Relaxed structures from a DFT study of a Si vacancy near the interface of SiO2 on Si0.75Ge0.25(001) strained to Si

They can include metastable forms and reference structures, such as a clean host or a free molecule. Learned potentials proposed many of the starting structures, and made any amorphous part.

A periodic cell (Ge20H6O69Si112, charge -1, net moment 1 μB), relaxed in r2SCAN:
207
Lattice="10.8886 0 0 0 10.8886 0 0.5327 0.1803 30.2467" pbc="T T T"
O 2.825 8.218 0.134
O 8.327 2.734 0.246
Si 1.667 7.131 0.604
Si 3.947 9.341 0.614
Si 1.305 1.296 0.689
Si 4.432 4.134 0.651
Si 7.258 1.588 0.774
Si 9.445 3.794 0.85
Si 7.481 7.402 0.756
Si 9.175 9.129 0.75
Si 2.824 5.43 1.836
Si 5.596 8.223 1.923
Si 2.842 0.059 1.962
Si 8.337 5.547 1.973
Si 0.119 8.23 1.982
Si 5.703 2.792 2.071
Si 8.308 10.87 2.094
Si 0.051 2.602 2.166
Si 4.22 6.794 3.247
Si 4.23 1.419 3.323
Si 1.512 4.075 3.299
Si 7.02 4.175 3.408
Si 9.72 6.825 3.378
Si 1.493 9.581 3.35
Si 6.865 9.565 3.397
Si 9.624 1.292 3.525
Si 2.892 8.189 4.649
Si 2.889 2.776 4.7
Ge 0.161 5.418 4.749
Ge 5.548 5.472 4.741
Si 8.311 8.206 4.703
Ge 5.526 0.036 4.782
Si 8.329 2.775 4.784
Ge 0.142 10.843 4.845
Ge 1.541 1.418 6.15
Si 4.205 4.094 6.144
Ge 1.554 6.845 6.118
Ge 6.965 6.86 6.142
Si 4.177 9.514 6.137
Ge 6.945 1.425 6.171
Si 9.685 4.076 6.177
Si 9.621 9.498 6.184
Si 5.562 2.773 7.539
Si 8.326 5.447 7.514
Si 2.89 5.461 7.53
Si 5.569 8.214 7.528
Si 11.015 8.166 7.511
Si 2.865 10.888 7.524
Si 8.307 10.906 7.545
Si 0.148 2.744 7.557
Si 4.207 1.393 8.866
Si 9.661 1.386 8.912
Si 1.532 4.093 8.889
Si 6.974 4.093 8.883
Si 4.231 6.838 8.897
Si 9.666 6.817 8.875
Si 1.492 9.52 8.862
Si 6.937 9.555 8.901
Si 2.868 8.21 10.244
Si 8.316 8.182 10.231
Si 2.897 2.75 10.258
Si 8.322 2.764 10.284
Ge 11.03 5.444 10.261
Ge 5.611 5.453 10.276
Ge 11.004 10.848 10.277
Ge 5.543 10.929 10.276
Ge 1.536 1.368 11.646
Ge 6.948 1.407 11.705
Si 4.25 4.079 11.662
Si 9.662 4.125 11.68
Ge 1.541 6.829 11.673
Ge 6.971 6.868 11.704
Si 9.62 9.484 11.668
Si 4.169 9.562 11.659
Si 11.04 2.745 12.974
Si 2.963 5.46 13.034
Si 10.983 8.131 13.043
Si 5.576 8.294 13.014
Si 8.219 10.785 13.029
Si 5.578 2.793 13.12
Si 8.366 5.503 13.105
Si 2.862 10.893 13.101
Si 9.613 1.357 14.202
Si 1.627 4.014 14.295
Si 4.28 6.92 14.374
Si 1.439 9.482 14.385
Si 4.275 1.342 14.473
Si 6.992 4.181 14.457
Si 7.058 9.316 14.501
Si 9.722 6.805 14.553
Si 10.67 10.668 15.538
Si 8.319 2.652 15.661
Ge 0.28 5.316 15.72
Si 3.049 2.85 15.785
Ge 5.837 5.796 15.825
Si 2.798 8.142 15.758
Ge 5.661 10.799 15.814
O 9.387 9.758 15.959
Si 8.894 8.211 16.295
O 0.406 0.386 16.909
Si 10.058 3.574 16.88
Si 4.26 4.502 16.956
Si 7.239 1.166 17.114
O 2.206 2.247 17.086
Si 1.842 6.439 17.102
Si 4.029 9.592 17.098
Si 0.665 1.885 17.465
O 3.074 5.466 17.54
Ge 7.06 7.217 17.538
O 9.97 8.062 17.614
H 3.125 10.55 17.796
H 9.621 4.002 18.219
O 4.98 3.873 18.268
O 6.719 1.933 18.48
O 1.175 6.826 18.539
Si 5.394 8.543 18.643
Si 10.573 7.331 18.908
O 0.462 1.751 19.056
Si 6.229 3.332 19.116
O 7.459 4.381 19.212
O 9.599 6.091 19.316
Si 7.977 5.916 19.423
O 5.96 9.829 19.534
O 4.754 7.515 19.776
O 10.78 8.284 20.2
Si 10.825 1.344 20.501
O 5.664 3.092 20.599
O 9.202 1.189 20.694
O 0.556 10.778 20.886
O 4.538 0.749 21.036
O 7.713 6.288 21.002
Si 5.567 10.395 21.003
O 3.088 2.875 21.318
Si 4.53 7.638 21.377
Si 10.76 9.387 21.357
Si 4.581 2.304 21.488
O 0.428 2.531 21.455
O 3.012 7.181 21.717
O 9.203 9.669 21.735
O 6.92 10.95 21.685
Si 8.506 0.238 21.823
O 1.506 4.904 21.838
O 4.852 9.175 21.809
Si 1.702 3.29 22.06
O 5.499 6.68 22.241
Si 6.988 6.093 22.427
Si 2.333 6.037 22.635
O 0.651 8.933 22.692
O 6.939 4.527 22.865
O 5.131 2.511 23.006
O 8.796 0.878 23.277
O 3.51 5.216 23.39
O 1.683 2.812 23.598
O 7.704 6.939 23.618
Si 6.174 3.455 23.812
O 1.419 6.714 23.783
Si 0.642 8.102 24.068
H 2.181 3.294 24.264
O 10.027 7.772 24.507
O 7.21 2.508 24.607
Si 8.13 1.186 24.707
O 5.362 4.299 24.935
Si 3.978 5.117 24.921
Si 8.591 7.217 24.938
O 7.236 10.787 25.166
O 1.361 8.914 25.257
O 4.156 6.591 25.53
O 2.792 4.27 25.639
O 9.348 1.488 25.73
O 8.762 5.812 25.741
O 7.941 8.34 25.925
O 5.432 8.888 26.004
H 2.887 10.709 26.138
Si 6.905 9.563 26.178
O 0.753 2.764 26.458
Si 2.117 9.531 26.548
Si 4.521 7.702 26.646
Si 10.144 2.277 26.886
Si 2.045 3.617 26.913
O 3.144 8.399 27.148
O 9.312 3.63 27.248
Si 8.956 5.216 27.231
O 3.116 2.643 27.628
O 5.265 4.209 27.667
O 1.024 9.982 27.662
O 6.965 10.211 27.671
O 5.327 6.895 27.814
O 1.654 4.844 27.875
O 10.171 6.049 27.94
O 5.4 1.488 27.953
O 7.57 5.442 28.026
O 10.319 1.217 28.104
Si 4.587 2.852 28.264
Si 5.994 5.507 28.342
Si 6.167 0.268 28.718
Si 0.569 5.579 28.815
Si 11.036 10.794 28.755
O 9.956 9.779 29.419
O 1.344 6.801 29.532
O 5.095 10.231 29.51
H 7.744 7.348 29.565
O 7.217 0.967 29.717
O 4.476 3.126 29.856
O 10.917 4.49 29.866
O 1.064 0.372 29.997
H 2.377 2.483 30.019
O 5.781 5.4 29.951

A periodic cell (Ge20H6O69Si112, charge -1, net moment 1 μB), relaxed in r2SCAN:
207
Lattice="10.8886 0 0 0 10.8886 0 0.5327 0.1803 30.2467" pbc="T T T"
O 2.826 8.198 0.141
O 8.34 2.713 0.239
Si 4.415 4.118 0.646
Si 1.667 7.106 0.591
Si 3.944 9.321 0.627
Si 1.29 1.284 0.711
Si 7.465 7.38 0.749
Si 9.154 9.105 0.739
Si 7.262 1.573 0.761
Si 9.454 3.781 0.833
Si 2.822 5.418 1.841
Si 5.594 8.205 1.931
Si 2.837 0.042 1.963
Si 8.334 5.527 1.958
Si 0.11 8.208 1.958
Si 5.699 2.774 2.054
Si 8.305 10.853 2.084
Si 0.059 2.613 2.175
Si 4.221 6.776 3.249
Si 4.23 1.403 3.314
Si 1.515 4.074 3.311
Si 1.486 9.555 3.336
Si 7.018 4.154 3.393
Si 9.717 6.807 3.362
Si 6.868 9.553 3.395
Si 9.627 1.277 3.512
Si 2.888 8.171 4.642
Si 2.893 2.761 4.696
Ge 0.155 5.415 4.748
Ge 5.552 5.45 4.737
Si 8.317 8.19 4.692
Si 8.327 2.757 4.772
Ge 0.142 10.822 4.833
Ge 5.525 10.912 4.775
Ge 1.54 1.399 6.136
Si 4.208 4.074 6.143
Ge 1.556 6.832 6.116
Ge 6.971 6.845 6.129
Si 4.176 9.498 6.123
Ge 6.945 1.408 6.164
Si 9.68 4.062 6.165
Si 9.632 9.471 6.177
Si 0.147 2.732 7.54
Si 5.564 2.755 7.539
Si 2.886 5.441 7.524
Si 8.328 5.435 7.508
Si 0.138 8.147 7.521
Si 5.572 8.198 7.508
Si 2.864 10.87 7.509
Si 8.313 10.882 7.524
Si 4.201 1.368 8.855
Si 9.659 1.37 8.884
Si 1.528 4.072 8.886
Si 6.969 4.089 8.875
Si 4.232 6.825 8.874
Si 9.682 6.783 8.88
Si 1.503 9.513 8.868
Si 6.949 9.53 8.881
Si 2.886 2.721 10.249
Si 2.892 8.196 10.239
Si 8.327 8.157 10.214
Si 8.327 2.752 10.254
Ge 5.594 5.446 10.265
Ge 11.032 5.4 10.291
Ge 5.558 10.909 10.251
Ge 11.005 10.855 10.262
Si 4.232 4.057 11.643
Si 9.627 9.482 11.634
Ge 1.532 1.35 11.661
Ge 6.931 1.426 11.667
Si 9.658 4.048 11.703
Ge 1.557 6.823 11.662
Ge 7.004 6.818 11.682
Si 4.227 9.53 11.654
Si 2.955 5.431 13.028
Si 10.953 8.109 13.013
Si 5.655 8.258 13.018
Si 8.213 10.805 12.963
Si 11.029 2.684 13.051
Si 5.574 2.805 13.11
Si 8.374 5.453 13.106
Si 2.893 10.865 13.062
Si 9.555 1.274 14.264
Si 1.53 4.095 14.338
Si 4.405 6.802 14.331
Si 1.593 9.319 14.298
Si 4.219 1.397 14.433
Si 6.978 4.15 14.506
Si 9.531 6.953 14.489
Si 7.069 9.432 14.475
Si 2.929 7.998 15.639
O 0.84 10.013 15.576
Si 8.285 2.609 15.706
Ge 10.984 5.439 15.728
Si 2.911 2.837 15.802
Ge 5.558 10.854 15.81
Ge 5.852 5.771 15.934
Si 10.382 10.832 15.993
O 1.968 1.957 16.852
Si 9.979 3.641 16.93
Si 1.731 6.537 17.047
Si 3.95 9.546 17.026
Si 4.106 4.537 17.079
Si 7.134 1.14 17.179
Si 0.389 1.721 17.27
Si 8.814 9.452 17.26
Ge 7.13 7.478 17.547
O 2.872 5.489 17.616
H 2.942 10.448 17.648
O 8.014 10.793 17.831
H 9.547 4.007 18.294
O 1.027 7.259 18.337
O 6.688 2.083 18.438
O 4.839 3.954 18.414
O 9.792 8.895 18.485
Si 5.314 8.597 18.636
O 11.195 1.289 18.833
Si 6.204 3.462 19.121
O 7.38 4.585 19.127
Si 10.576 7.636 19.156
O 9.601 6.333 19.251
Si 7.974 6.098 19.399
O 5.798 9.921 19.505
O 4.7 7.559 19.774
Si 10.873 1.253 20.391
O 5.786 3.14 20.641
O 11.054 8.133 20.63
O 9.275 1.165 20.733
O 0.583 2.603 21.022
O 7.766 6.351 21.016
Si 5.57 10.424 21.02
O 0.66 10.785 20.99
O 4.594 0.813 21.129
O 3.198 2.986 21.283
Si 4.528 7.673 21.381
Si 4.666 2.381 21.514
Si 10.906 9.424 21.59
O 6.993 10.873 21.624
O 1.537 4.97 21.697
O 3.008 7.259 21.749
Si 8.558 0.224 21.849
O 4.885 9.194 21.837
Si 1.727 3.35 21.861
O 9.32 9.682 21.851
O 5.497 6.667 22.192
Si 7.002 6.132 22.421
Si 2.308 6.073 22.589
O 6.995 4.572 22.887
O 5.17 2.585 23.044
O 0.757 9.145 22.995
O 8.737 0.932 23.289
O 1.516 2.84 23.379
O 3.468 5.248 23.368
O 7.655 6.994 23.635
O 1.341 6.696 23.72
Si 6.207 3.531 23.851
H 2.015 3.247 24.094
Si 0.644 8.072 24.189
O 9.998 7.751 24.493
Si 8.088 1.21 24.73
O 7.21 2.569 24.676
O 5.366 4.409 24.927
Si 3.929 5.134 24.901
Si 8.561 7.233 24.949
O 7.176 10.814 25.162
O 1.33 8.656 25.515
O 2.774 4.202 25.567
O 4.028 6.594 25.572
O 9.318 1.447 25.755
O 8.712 5.824 25.753
O 7.952 8.378 25.932
O 5.431 8.846 25.963
H 2.828 10.618 26.073
Si 6.878 9.57 26.164
O 0.753 2.707 26.403
Si 4.529 7.682 26.662
Si 2.134 9.466 26.656
Si 10.148 2.251 26.877
Si 2.033 3.58 26.859
O 9.345 3.624 27.219
Si 8.958 5.202 27.227
O 3.231 8.427 27.286
O 3.102 2.628 27.604
O 5.267 4.175 27.662
O 6.927 10.2 27.662
O 1.626 4.814 27.808
O 5.385 6.855 27.773
O 1.093 9.999 27.776
O 10.17 6.045 27.93
O 5.369 1.467 27.967
O 10.337 1.212 28.113
O 7.588 5.374 28.059
Si 4.561 2.835 28.263
Si 6.007 5.465 28.337
Si 6.152 0.255 28.723
Si 0.576 5.553 28.785
Si 11.017 10.791 28.803
O 9.916 9.758 29.403
O 1.376 6.759 29.503
O 5.099 10.217 29.532
H 7.718 7.332 29.559
O 7.221 0.96 29.698
O 10.926 4.467 29.843
O 4.428 3.124 29.852
O 5.762 5.381 29.942
H 2.346 2.408 29.968
O 0.954 0.359 30.11

A periodic cell (Ge20H6O69Si112, charge -1, net moment 1 μB), relaxed in r2SCAN:
207
Lattice="10.8886 0 0 0 10.8886 0 0.5327 0.1803 30.2467" pbc="T T T"
O 2.821 8.211 0.154
O 8.326 2.727 0.253
Si 4.415 4.121 0.63
Si 1.659 7.12 0.596
Si 3.944 9.333 0.621
Si 1.292 1.292 0.698
Si 9.16 9.126 0.739
Si 7.253 1.579 0.766
Si 9.444 3.793 0.84
Si 7.465 7.398 0.754
Si 2.814 5.421 1.834
Si 5.587 8.215 1.936
Si 2.833 0.054 1.965
Si 8.324 5.542 1.967
Si 0.104 8.222 1.97
Si 5.688 2.784 2.057
Si 8.297 10.863 2.093
Si 0.044 2.607 2.174
Si 4.218 1.418 3.321
Si 1.5 4.079 3.307
Si 4.204 6.785 3.251
Si 1.477 9.572 3.344
Si 7.001 4.169 3.398
Si 9.704 6.822 3.373
Si 6.856 9.564 3.403
Si 9.611 1.287 3.525
Si 2.871 8.182 4.649
Si 2.876 2.773 4.703
Ge 5.531 5.46 4.743
Si 8.3 8.202 4.707
Ge 5.508 0.035 4.783
Si 8.308 2.771 4.779
Ge 0.14 5.42 4.753
Ge 0.125 10.83 4.844
Ge 1.517 1.414 6.144
Ge 1.532 6.844 6.126
Ge 6.945 6.856 6.138
Si 4.153 9.514 6.134
Ge 6.923 1.426 6.173
Si 4.185 4.089 6.155
Si 9.658 4.074 6.176
Si 9.613 9.483 6.197
Si 8.298 5.445 7.517
Si 2.861 5.457 7.539
Si 10.999 8.149 7.545
Si 5.545 8.211 7.519
Si 2.833 10.884 7.523
Si 8.293 10.905 7.535
Si 11.013 2.744 7.553
Si 5.535 2.766 7.554
Si 4.159 1.39 8.872
Si 9.64 1.385 8.908
Si 1.496 4.091 8.9
Si 6.942 4.101 8.892
Si 4.204 6.844 8.894
Si 9.642 6.784 8.904
Si 1.474 9.523 8.887
Si 6.919 9.556 8.88
Si 8.288 8.184 10.216
Si 2.844 2.747 10.273
Si 8.306 2.771 10.274
Ge 10.99 5.397 10.322
Ge 5.562 5.455 10.283
Si 2.857 8.208 10.267
Ge 5.514 10.919 10.251
Ge 10.98 10.861 10.293
Ge 6.885 1.446 11.649
Ge 1.497 1.371 11.692
Si 4.182 4.093 11.669
Ge 1.511 6.834 11.686
Ge 6.96 6.861 11.684
Si 9.584 9.482 11.658
Si 4.183 9.558 11.676
Si 9.637 4.034 11.762
Si 8.167 10.837 12.945
Si 5.54 8.223 13.041
Si 10.973 2.624 13.138
Si 5.546 2.828 13.091
Si 2.884 5.446 13.073
Si 8.336 5.502 13.086
Si 10.968 8.172 13.054
Si 2.869 10.907 13.095
Si 1.471 9.5 14.348
Si 9.46 1.21 14.361
Si 4.228 1.419 14.444
Si 1.503 4.054 14.376
Si 6.894 4.264 14.433
Si 4.21 6.898 14.42
Si 6.895 9.528 14.44
Si 9.684 6.83 14.512
Si 8.216 2.76 15.593
Si 2.925 2.822 15.8
Si 2.733 8.155 15.778
Si 8.518 8.43 15.814
Ge 11.032 5.333 15.854
Ge 5.735 5.785 15.911
Ge 5.522 10.908 15.878
Si 9.575 10.579 16.266
O 2.062 1.894 16.867
Si 10.007 3.44 16.916
O 11.024 10.965 16.916
Si 7.188 1.279 17.055
Si 4.113 4.485 17.058
Si 3.968 9.576 17.136
Si 1.731 6.513 17.178
O 8.423 0.229 17.331
Si 0.556 1.591 17.409
Ge 7.124 7.291 17.496
O 2.929 5.478 17.617
H 3.059 10.485 17.884
H 9.576 3.787 18.283
O 4.901 3.852 18.327
O 6.762 1.997 18.451
O 1.087 7.11 18.526
Si 5.44 8.573 18.617
O 0.501 1.546 19
Si 6.242 3.387 19.101
O 7.425 4.498 19.07
O 9.661 6.162 19.204
Si 8.054 5.98 19.372
Si 10.726 7.379 19.543
O 10.174 8.879 19.542
O 5.974 9.877 19.467
O 4.884 7.483 19.723
Si 10.96 1.108 20.496
O 5.789 3.126 20.608
O 9.339 1.022 20.734
O 7.779 6.294 20.949
O 0.689 10.56 20.86
O 4.656 0.774 21.024
Si 5.642 10.388 20.981
O 11.221 7.48 21.099
O 3.214 2.912 21.277
Si 4.595 7.609 21.328
Si 10.795 9.142 21.308
O 0.61 2.365 21.353
Si 4.69 2.324 21.484
O 3.089 7.117 21.599
O 4.886 9.158 21.732
O 7.015 10.852 21.66
O 1.524 4.841 21.794
O 9.26 9.507 21.854
Si 8.613 10.971 21.855
Si 1.787 3.232 22.001
O 5.578 6.679 22.204
Si 7.071 6.108 22.399
Si 2.309 6.05 22.543
O 7.027 4.546 22.85
O 0.64 9.162 22.858
O 5.227 2.522 23
O 8.806 0.826 23.287
O 3.499 5.245 23.341
O 1.775 2.76 23.543
O 7.782 6.957 23.582
O 1.465 6.773 23.703
Si 6.246 3.49 23.808
Si 0.682 8.15 24.071
H 2.215 3.299 24.205
O 7.275 2.544 24.616
O 10.105 7.699 24.581
Si 8.151 1.182 24.699
O 5.387 4.35 24.885
Si 3.982 5.145 24.86
Si 8.638 7.219 24.93
O 7.216 10.822 25.191
O 1.407 8.817 25.362
O 4.149 6.602 25.518
O 2.819 4.279 25.61
O 9.369 1.46 25.735
O 8.708 5.807 25.753
O 7.971 8.361 25.893
O 5.456 8.875 25.99
Si 6.921 9.563 26.164
H 2.908 10.683 26.181
O 0.775 2.764 26.42
Si 4.551 7.689 26.639
Si 2.158 9.495 26.602
Si 10.175 2.266 26.865
Si 2.067 3.616 26.871
O 9.343 3.617 27.238
Si 8.965 5.198 27.223
O 3.214 8.394 27.225
O 3.13 2.637 27.597
O 5.306 4.174 27.66
O 1.081 9.958 27.739
O 6.971 10.18 27.679
O 5.381 6.864 27.783
O 1.67 4.819 27.869
O 10.187 6.036 27.923
O 5.398 1.461 27.96
O 10.372 1.218 28.1
O 7.607 5.395 28.079
Si 4.592 2.833 28.246
Si 6.021 5.479 28.331
Si 6.174 0.244 28.712
Si 0.582 5.562 28.793
Si 11.047 10.786 28.768
O 9.936 9.782 29.414
O 1.353 6.783 29.524
O 5.108 10.219 29.53
H 7.716 7.343 29.567
O 7.222 0.953 29.714
O 4.455 3.116 29.841
O 10.922 4.491 29.868
O 5.764 5.39 29.943
H 2.36 2.453 29.998
O 1.013 0.355 30.065

A periodic cell (Ge20H6O69Si112, charge -1, net moment 1 μB), relaxed in r2SCAN:
207
Lattice="10.8886 0 0 0 10.8886 0 0.5327 0.1803 30.2467" pbc="T T T"
O 2.835 8.2 0.132
O 8.337 2.717 0.245
Si 1.673 7.115 0.598
Si 3.954 9.325 0.615
Si 1.311 1.284 0.688
Si 4.438 4.128 0.65
Si 9.18 9.118 0.749
Si 7.263 1.574 0.771
Si 9.454 3.779 0.845
Si 7.491 7.387 0.757
Si 2.831 5.418 1.838
Si 5.608 8.208 1.927
Si 2.848 0.043 1.96
Si 8.349 5.531 1.973
Si 0.128 8.217 1.976
Si 5.712 2.782 2.067
Si 8.314 10.856 2.095
Si 0.061 2.59 2.166
Si 4.233 6.777 3.249
Si 4.242 1.403 3.318
Si 1.526 4.058 3.303
Si 1.505 9.56 3.348
Si 7.033 4.157 3.407
Si 9.737 6.807 3.375
Si 6.883 9.546 3.405
Si 9.637 1.275 3.524
Si 2.906 8.172 4.649
Si 2.907 2.758 4.703
Ge 5.563 5.452 4.744
Si 8.337 8.185 4.71
Si 8.343 2.757 4.783
Ge 0.176 5.403 4.751
Ge 0.157 10.823 4.844
Ge 5.539 10.911 4.781
Ge 1.561 1.393 6.149
Ge 1.576 6.825 6.121
Ge 6.987 6.836 6.141
Si 4.193 9.496 6.134
Ge 6.964 1.405 6.172
Si 4.225 4.073 6.153
Si 9.701 4.055 6.176
Si 9.656 9.469 6.196
Si 0.165 2.72 7.55
Si 5.587 2.753 7.549
Si 2.91 5.444 7.537
Si 8.347 5.426 7.519
Si 0.17 8.144 7.537
Si 5.59 8.194 7.517
Si 2.886 10.867 7.529
Si 8.327 10.876 7.538
Si 4.23 1.368 8.87
Si 9.679 1.353 8.898
Si 1.545 4.069 8.883
Si 6.994 4.077 8.899
Si 4.261 6.827 8.895
Si 9.69 6.791 8.881
Si 1.545 9.499 8.901
Si 6.956 9.528 8.896
Si 2.914 2.729 10.247
Si 8.33 8.156 10.227
Si 8.351 2.728 10.277
Ge 11.046 5.406 10.267
Ge 5.63 5.452 10.286
Si 2.952 8.197 10.291
Ge 11.012 10.822 10.277
Ge 5.569 10.898 10.282
Ge 1.566 1.331 11.625
Si 4.266 4.06 11.648
Ge 1.569 6.811 11.645
Ge 6.963 1.385 11.703
Si 9.679 4.064 11.683
Ge 7.039 6.817 11.726
Si 9.641 9.438 11.666
Si 4.287 9.533 11.751
Si 11.076 2.7 12.969
Si 2.97 5.439 13.01
Si 10.954 8.032 13.017
Si 8.276 10.79 13.031
Si 5.593 2.786 13.103
Si 8.437 5.467 13.12
Si 5.737 8.249 13.138
Si 2.868 10.865 13.092
Si 9.658 1.323 14.229
Si 1.566 4.061 14.286
Si 1.405 9.437 14.307
Si 4.199 1.414 14.431
Si 4.295 6.891 14.355
Si 7.004 4.151 14.458
Si 9.55 6.946 14.575
Si 7.073 9.529 14.684
Si 10.647 10.549 15.54
Ge 11.032 5.36 15.645
Si 8.317 2.608 15.66
Si 2.78 8.118 15.671
Si 2.969 2.901 15.772
Ge 5.764 5.726 15.835
Ge 5.476 10.913 15.854
Si 8.805 9.434 16.533
O 0.394 0.327 16.905
Si 10.05 3.566 16.865
Si 4.13 4.526 17.018
Si 1.728 6.48 16.992
Si 7.194 1.099 17.09
O 2.176 2.199 17.052
Si 3.88 9.606 17.076
Si 0.635 1.838 17.434
O 8.182 10.718 17.446
Ge 6.824 7.2 17.544
O 2.93 5.51 17.592
H 2.909 10.516 17.74
O 9.529 8.542 17.756
H 9.63 3.981 18.218
O 0.924 7.165 18.237
O 4.905 3.821 18.27
O 6.774 1.917 18.452
Si 5.231 8.591 18.65
Si 10.355 7.597 18.783
O 0.434 1.72 19.027
Si 6.212 3.305 19.067
O 7.409 4.401 19.122
O 9.466 6.263 19.087
Si 7.881 5.952 19.342
O 5.832 9.868 19.522
O 4.616 7.573 19.802
O 10.692 8.34 20.181
Si 10.811 1.365 20.489
O 5.691 3.052 20.567
O 9.189 1.23 20.697
O 7.713 6.266 20.95
O 0.531 10.807 20.919
Si 5.52 10.424 21.012
O 4.479 0.766 21.08
O 3.102 2.951 21.285
O 0.438 2.577 21.399
Si 4.497 7.672 21.414
Si 10.714 9.417 21.364
Si 4.575 2.334 21.477
O 6.892 10.994 21.636
Si 8.473 0.284 21.813
O 1.49 4.944 21.837
O 2.987 7.236 21.799
O 9.166 9.712 21.763
O 4.864 9.195 21.855
Si 1.704 3.328 22.027
O 5.501 6.682 22.201
Si 6.994 6.097 22.386
Si 2.304 6.061 22.67
O 0.615 8.91 22.674
O 6.945 4.537 22.845
O 5.118 2.558 22.996
O 8.743 0.927 23.269
O 3.487 5.232 23.4
O 1.681 2.818 23.556
O 7.724 6.944 23.569
Si 6.168 3.487 23.808
O 1.375 6.713 23.82
Si 0.618 8.119 24.073
H 2.195 3.272 24.229
O 10.005 7.815 24.535
O 7.179 2.533 24.626
Si 8.094 1.205 24.711
O 5.369 4.35 24.925
Si 3.963 5.127 24.927
Si 8.57 7.228 24.918
O 1.362 8.951 25.233
O 7.201 10.8 25.156
O 4.113 6.6 25.544
O 2.799 4.24 25.632
O 9.32 1.488 25.73
O 8.749 5.825 25.725
O 7.886 8.337 25.895
O 5.391 8.903 26.009
H 2.885 10.725 26.149
Si 6.87 9.572 26.166
O 0.742 2.749 26.445
Si 2.102 9.55 26.543
Si 4.489 7.711 26.655
Si 10.128 2.279 26.879
Si 2.032 3.604 26.904
O 9.306 3.64 27.23
Si 8.943 5.225 27.216
O 3.112 8.408 27.156
O 3.098 2.637 27.639
O 0.997 9.996 27.645
O 5.244 4.208 27.662
O 6.953 10.213 27.659
O 1.633 4.843 27.847
O 5.304 6.898 27.814
O 10.155 6.052 27.939
O 5.389 1.485 27.956
O 7.551 5.445 28.002
O 10.298 1.225 28.105
Si 4.574 2.848 28.266
Si 5.977 5.508 28.333
Si 6.161 0.265 28.716
Si 0.56 5.573 28.804
Si 11.021 10.802 28.75
O 9.949 9.78 29.419
O 1.347 6.784 29.527
O 5.098 10.22 29.511
H 7.754 7.33 29.566
O 7.217 0.96 29.711
O 4.476 3.122 29.858
O 10.916 4.476 29.853
O 5.779 5.395 29.943
O 1.06 0.376 29.986
H 2.39 2.472 30.026
